Calculated properties

Formula & Space group & Case & Functional & Remark & ⁶⁹Ga isotropic hyperfine coupling [MHz] & Axial hyperfine coupling constant b of ⁶⁹Ga (with A∥ = a + 2b) [MHz] \\
\hline
wurtzite GaN & P63mc & Fe on Ga's site next to a vacancy of N, charge +2, spin 2, about Cs symmetry, nucleus: Ga with 4 N at 1.94 to 1.97 Å, 3.03 Å from the atom with the most spin, mean of 2 alike & PBEsol on HSE06 geometries & the isotropic part lacks core polarization & 10.3 & 1.46 \\